## Sr$_{2}$SnBiP$_{2}$(110) surface [P4mm, #99], 12.6 Å thick
GGA-PBE results
calculated bandgap: 0.00 eV

## zinc blende CuCl(110) surface [F$\bar{4}$3m, #216], 5.6 Å thick
HSE results
calculated bandgap: 3.00 eV
expt.: bulk CuCl (F-43m): band gap = 3.4 eV (direct)